{"compound": "antipolar orthorhombic (Pbca) HfO2 with Ti on 25% of the cation sites", "system": "stress-free, one quasi-random Hf24Ti8O64 cell", "method": "r2SCAN+rVV10", "crystal volume per cation-sublattice site [Å^3]": 31.59}
{"compound": "Sr and Ti co-doped wurtzite GaN (8.33% and 8.33% of cation sites, respectively)", "system": "fully relaxed Ga40Sr4Ti4N48 supercell, one special quasi-random structure", "method": "r²SCAN", "remark": "not checked against measurements", "a-axis lattice constant [Å]": 3.261, "cell parameter c [Å]": 5.249}